Computed values

At the DFT (LDA) level, Be-substituted rocksalt MgO (3 Be_Mg per 16-f.u. cell) (single SQS, relaxed to zero stress) (remark: not checked against measurements) shows an energy ΔE relative to a phase-separated mixture of 0.812 MgO (B1) and 0.188 BeO (B4) of 258.5 meV per formula unit.